- Ca$_{2}$VN$_{3}$ in C2/c, under biaxial strain of +2.25% in the (001) plane: PBEsol total energy per atom referenced to zero strain 7.844 meV/atom, avg. in-plane stress (+ = tension) 3.911 GPa
- Li3NbS4 in P-43m, +2.25% biaxial strain in the (001) plane: PET-OMat-S (machine-learned potential) total energy per atom referenced to zero strain 2.657 meV/atom, avg. in-plane stress (+ = tension) 0.634 GPa
- Ge$_{7}$Si$_{3}$ in R3m, -3% uniaxial deformation along [11-20]: Tersoff (force field) total energy per atom referenced to zero strain 8.795 meV/atom, longitudinal stress in uniaxial tension (+) or compression (−) -4.229 GPa
- Pb$_{2}$TiSnO$_{6}$ in Pmm2, under biaxial strain of +1% in the (001) plane: PBE total energy per atom referenced to zero strain 1.345 meV/atom, avg. in-plane stress (+ = tension) 1.703 GPa
- InAlSb$_{2}$ in P3m1, shear strain of +3.6% between the [11-20] and [0001] directions: PBEsol total energy per atom referenced to zero strain 2.465 meV/atom, shear stress 0.687 GPa
- ScGa$_{2}$PO$_{7}$ in Cm, -0.75% uniaxial deformation along [010]: PET-OMat-S (machine-learned potential) total energy per atom referenced to zero strain 0.253 meV/atom, longitudinal stress in uniaxial tension (+) or compression (−) -0.863 GPa
- wurtzite AlSb in P6$_{3}$mc, under biaxial strain of -0.5% in the (0001) plane: PBE total energy per atom referenced to zero strain 0.572 meV/atom, avg. in-plane stress (+ = tension) -0.579 GPa
- AuSn$_{8}$Sb in C222, under biaxial strain of -2.4% in the (001) plane: PBE total energy per atom referenced to zero strain 4.195 meV/atom, avg. in-plane stress (+ = tension) -0.811 GPa
- ScGaAl2N4 in Pm, +3% biaxial strain in the (010) plane: PET-MAD-S 1.6 (machine-learned potential) total energy per atom referenced to zero strain 22.86 meV/atom, avg. in-plane stress (+ = tension) 10.39 GPa
- Ti2IrNiSi2 in P21/m, +1.5% uniaxial strain along [001]: PBE total energy per atom referenced to zero strain 2.043 meV/atom, longitudinal stress in uniaxial tension (+) or compression (−) 3.401 GPa
- InAl$_{2}$GaPAs$_{3}$ in Pm, under biaxial strain of +1% in the (001) plane: MS2 total energy per atom referenced to zero strain 2.209 meV/atom, avg. in-plane stress (+ = tension) 1.504 GPa
- Ge$_{3}$Si$_{3}$C$_{2}$ in Pmm2, under biaxial strain of +3.6% in the (001) plane: PBEsol (remark: doubtful) total energy per atom referenced to zero strain 21.43 meV/atom
- Cd5ZnS6 in R3, -2% biaxial strain in the (0001) plane: Stillinger-Weber (force field) total energy per atom referenced to zero strain 8.257 meV/atom, avg. in-plane stress (+ = tension) -2.830 GPa
- Cd2TiSnO6 in R3, +1.6% biaxial strain in the (0001) plane: PET-MAD-S 1.6 (machine-learned potential) total energy per atom referenced to zero strain 6.277 meV/atom, avg. in-plane stress (+ = tension) 5.072 GPa
- IrNiGeSi in Pmn2$_{1}$, shear strain of +1.5% between the [010] and [001] directions: MACE-MPA-0 (machine-learned potential) total energy per atom referenced to zero strain 1.070 meV/atom, shear stress 1.612 GPa
- Ga$_{6}$N$_{3}$P$_{2}$As in P3m1, under biaxial strain of +1.2% in the (0001) plane: PET-OMat-S (machine-learned potential) total energy per atom referenced to zero strain 2.678 meV/atom, avg. in-plane stress (+ = tension) 2.139 GPa